| compound | symmetry | theory | remark | result |
|---|---|---|---|---|
| ClK₂NaO | #127 | r²SCAN | doubtful | reciprocal of the direction-averaged inverse hole effective mass 1.531 m_e; polycrystalline shear modulus in the Voigt-Reuss-Hill approximation 16.75 GPa; aggregate Young's modulus Y (VRH) 41.56 GPa; Voigt-Reuss-Hill Poisson ratio ν_VRH 0.240; polycrystalline longitudinal sound velocity 4.819 km/s; transverse elastic wave velocity in the polycrystal 2.818 km/s |
| Al3Ga3P4As2 | P3m1 | DFT-LDA | - | reciprocal of the direction-averaged inverse hole effective mass 0.243 m_e |
| O₈PbZr₃ | #121 | GGA-PBEsol | doubtful: two programs disagree under PBEsol | reciprocal of the direction-averaged inverse hole effective mass 1.874 m_e |
| AlAs₃In₃Sb | #25 | r²SCAN | - | reciprocal of the direction-averaged inverse hole effective mass 0.087 m_e |